DFT results

compound  space group  system  method  result
ordered Mg₀.₅Zn₀.₅Sc  P4mm, #99  -  HSE06  mean density of states in a window of roughly ±0.4 eV centred on EF 0.642 states/eV per atom
AlZnAg₂Y₄  R3̄m, #166  -  r2SCAN  mean density of states in a window of roughly ±0.2 eV centred on EF 0.686 states/eV per atom
AuAg3In8  Pm-3m  (111) surface, 7.6 Å film  HSE06  calculated band gap Eg 0.0 eV
Ti₄LaBa₃O₁₂  P4/mmm, #123  Sr_Ba center (site 2 of 3), sublattice concentration 1/6  PET-OMAD-S (machine-learned potential)  substitutional energy -0.3 eV